Calculated properties

| formula | space group | case | method | remark | energy of NH3's fragments side by side by a learned potential, which relaxed the structures [eV] |
|---|---|---|---|---|---|
| Li2MnSnO4 | I-4m2 | (100) surface | PET-MAD, on structures that it relaxed and DFT didn't | on (100), N next to Mn, H to Sn | 0.14 |